K3LuH2F4 [C2/m] / B3PW91 / computed energy band gap: 6.03 eV
AgCrP2S6 [P2/c], -2.4% uniaxial strain along [001] / HSE12s (remark: not the ground state) / largest local spin magnetic moment μ_spin: 3.105 μB
monoclinic AlNbO₄, uniaxial strain ∥ [010]: -0.75% / r2SCAN / average volume per atom: 11.7 Å³/atom
WSb₂ [Pa3̄] / LAK / density of states N(E) averaged over approximately E_F ± 0.4 eV: 1.316 states/eV per atom / energy difference ΔE with respect to the Pnnm phase: 433.3 meV/atom
InGa₇Se₇S [P3m1], biaxially strained by +3% in the (0001) plane / PBEsol+D3(BJ) / computed energy band gap: 0.27 eV
AgAuSnO2 [C2/c] / MACE-MPA-0 (machine-learned potential) / G_Hill: 10.91 GPa / modulus of elasticity (Hill average): 29.65 GPa / Poisson's ratio (Hill): 0.358 / polycrystalline longitudinal elastic wave velocity v_l: 2.391 km s⁻¹ / v_t (polycrystal): 1.124 km s⁻¹ / θ_D from the mean sound velocity: 145.0 K
CaGe₄O₉ [C2], biaxially strained by -1% in the (010) plane / evGW0@r²SCAN / computed lowest direct bandgap: 6.112 eV
In₃GeBi [P2₁/m] / MACE-MPA-0 (machine-learned potential) / formation enthalpy: 0.07 eV atom⁻¹